## Mg3Sc9O2 (P-3m1), Zn substituting for Mg (site 1 of 2), 1 in 6
HSE results
DOS within ~0.4 eV of E$_F$: 0.640 states/eV per atom